Computed values

crystal & space group & case & method & D(E) averaged from about 0.2 eV below to about 0.2 eV above E$_F$ [states/eV per atom] & spin polarisation near the Fermi level [%] \\
\hline
VNbO$_4$ & Cmm2 & (100) facet, 9.9 Å film & DFT (PBEsol) & 0.414 & 37.07 \\